We ran PET-OMAD-S (machine-learned potential) on Ti4MoIr3 (I4/mmm) and found that its polycrystalline shear modulus in the Voigt-Reuss-Hill approximation is 83.40 GPa, its Hill-averaged Young's modulus is 221.4 GPa, its c11 is 334.4 GPa, its c12 is 141.7 GPa, its c13 is 161.3 GPa and its c33 is 327.3 GPa.

When CsRbTe3 (Cmc2_1, orthorhombic) is calculated with PET-OMat-S (machine-learned potential), the polycrystalline shear modulus in the Voigt-Reuss-Hill approximation is 5.45 GPa, the Hill-averaged Young's modulus is 13.95 GPa, the Hill-averaged Poisson ratio is 0.281, the vL (polycrystal) is 2.027 km/s, the aggregate shear-wave velocity VS is 1.119 km/s and the Debye temperature (elastic) is 103.7 K.

We ran DFT-PBEsol on Cu3Sc2InO6 (C2/m, monoclinic) and found that its polycrystalline shear modulus in the Voigt-Reuss-Hill approximation is 40.76 GPa, its Hill-averaged Young's modulus is 111.6 GPa, its maximum phonon frequency at Γ (simulation cell) is 679.0 cm⁻¹, its CuInO2–CuScO2 mixing energy (R-3m endmembers as reference) is 22.90 meV per atom, its Hill-averaged Poisson ratio is 0.369 and its vL (polycrystal) is 6.114 km/s.

When Pt3Pd2Zn4 (P-3m1) is calculated with PET-MAD-S 1.6 (machine-learned potential), the polycrystalline shear modulus in the Voigt-Reuss-Hill approximation is 37.10 GPa, the Hill-averaged Young's modulus is 103.2 GPa, the c11 is 249.6 GPa, the c12 is 134.0 GPa, the c13 is 103.7 GPa and the c33 is 241.3 GPa.

When Hf4CoBi2 (I4/mcm) is calculated with PET-OMat-S (machine-learned potential), the polycrystalline shear modulus in the Voigt-Reuss-Hill approximation is 37.97 GPa, the Hill-averaged Young's modulus is 97.95 GPa, the c11 is 131.1 GPa, the c12 is 52.07 GPa, the c13 is 48.68 GPa and the c33 is 138.6 GPa.

We ran PET-OMAD-S (machine-learned potential) on ScBiS2 (C2/c, monoclinic) and found that its polycrystalline shear modulus in the Voigt-Reuss-Hill approximation is 20.00 GPa, its Hill-averaged Young's modulus is 54.27 GPa, its Hill-averaged Poisson ratio is 0.356, its vL (polycrystal) is 4.024 km/s, its aggregate shear-wave velocity VS is 1.900 km/s and its Debye temperature (elastic) is 221.2 K.

We ran SevenNet-l3i5 (machine-learned potential) on Cs2Cd2SnTe4 (C2/m, monoclinic) and found that its polycrystalline shear modulus in the Voigt-Reuss-Hill approximation is 6.73 GPa, its Hill-averaged Young's modulus is 17.38 GPa, its Hill-averaged Poisson ratio is 0.292, its vL (polycrystal) is 2.114 km/s, its aggregate shear-wave velocity VS is 1.146 km/s and its Debye temperature (elastic) is 111.0 K.

We ran MACE-MPA-0 (machine-learned potential) on RhNiCu4 (P4/mmm) and found that its polycrystalline shear modulus in the Voigt-Reuss-Hill approximation is 57.84 GPa, its Hill-averaged Young's modulus is 153.7 GPa, its c11 is 245.6 GPa, its c12 is 85.80 GPa, its c13 is 131.0 GPa and its c33 is 169.5 GPa.

We ran PET-OMat-S (machine-learned potential) on Bi2AsS (R-3m) and found that its polycrystalline shear modulus in the Voigt-Reuss-Hill approximation is 15.09 GPa, its Hill-averaged Young's modulus is 41.67 GPa, its c11 is 78.71 GPa, its c12 is 31.66 GPa, its c13 is 61.27 GPa and its c33 is 98.55 GPa.

When Mg2Zn4Se2S3Te (Cm, monoclinic) is calculated with MACE-MPA-0 (machine-learned potential), the polycrystalline shear modulus in the Voigt-Reuss-Hill approximation is 21.78 GPa, the Hill-averaged Young's modulus is 57.27 GPa, the maximum phonon frequency at Γ (simulation cell) is 337.3 cm⁻¹, the Mg2Zn4Se5Te–Mg2Zn4S5Te mixing energy (Cm endmembers as reference) is -2.642 meV per atom, the Hill-averaged Poisson ratio is 0.315 and the vL (polycrystal) is 4.489 km/s.

Experiment gives BN (cubic (c-BN), F-43m) a shear modulus of 405 GPa. Experiment gives BN (phase not stated) a Young's modulus of 83 GPa (ceramic, hot pressed, about 5% porosity). We ran r2SCAN+rVV10 on BN (P-6m2, hexagonal) and found that its polycrystalline shear modulus in the Voigt-Reuss-Hill approximation is 102.8 GPa, its Hill-averaged Young's modulus is 250.8 GPa, its c11 is 936.3 GPa, its c12 is 206.9 GPa, its c13 is -1.02 GPa and its c33 is 42.49 GPa.

We ran MACE-MPA-0 (machine-learned potential) on Sc5C (R-3m, rhombohedral) and found that its polycrystalline shear modulus in the Voigt-Reuss-Hill approximation is 34.33 GPa, its Hill-averaged Young's modulus is 85.93 GPa, its c11 is 137.1 GPa, its c12 is 43.33 GPa, its c13 is 23.52 GPa and its c33 is 84.63 GPa.

When ZrSn2S5Se (Cm, monoclinic) is calculated with PET-OMat-S+D3(BJ) (machine-learned potential), the polycrystalline shear modulus in the Voigt-Reuss-Hill approximation is 18.62 GPa, the Hill-averaged Young's modulus is 46.88 GPa and the Hill-averaged Poisson ratio is 0.259.

When Ti3Rh6Sn2Ge (Immm) is calculated with PET-OMAD-S (machine-learned potential), the polycrystalline shear modulus in the Voigt-Reuss-Hill approximation is 76.23 GPa, the Hill-averaged Young's modulus is 202.0 GPa, the maximum phonon frequency at Γ (simulation cell) is 254.5 cm⁻¹, the TiRh2Sn–TiRh2Ge mixing energy (I4/mmm endmembers as reference) is -0.504 meV per atom, the Hill-averaged Poisson ratio is 0.325 and the vL (polycrystal) is 5.413 km/s.

We ran PET-OMAD-S (machine-learned potential) on Zr2ZnC (Cmcm) and found that its polycrystalline shear modulus in the Voigt-Reuss-Hill approximation is 68.05 GPa, its Hill-averaged Young's modulus is 172.7 GPa, its Hill-averaged Poisson ratio is 0.269, its vL (polycrystal) is 5.626 km/s, its aggregate shear-wave velocity VS is 3.163 km/s and its Debye temperature (elastic) is 417.1 K.

When TiRh8 (I4/mmm, tetragonal) is calculated with PET-OMat-S (machine-learned potential), the polycrystalline shear modulus in the Voigt-Reuss-Hill approximation is 123.5 GPa, the Hill-averaged Young's modulus is 314.4 GPa, the c11 is 423.2 GPa, the c12 is 94.97 GPa, the c13 is 175.8 GPa and the c33 is 337.7 GPa.